Calculated properties

[r2SCAN+rVV10] amorphous SiO₂ with a surface Si-CH₃ density of 4.1 nm⁻², etch step (*O)3Si(CH3) + HCl(g) → (*O)3SiCl + CH4(g) (HCl replacing CH3), reacting Si initially has nearest neighbors O at 1.61, 1.64 and 1.66 Å and C at 1.84 Å and loses its bond to the one at 1.84 Å, 1.45 nm² cell (remark: may include the release of crowding strain; one patch of a glass that a learned potential made; one site of one small amorphous model): highest occupied level of the slab (after the step, with any gaseous product gone, relative to vacuum) = -7.39 eV, lowest unoccupied level of the slab (after the step, with any gaseous product gone, relative to vacuum) = -1.39 eV, change in the cell's outward dipole (after the step, with any gaseous product gone, from the surface before the step) = -0.23 e Å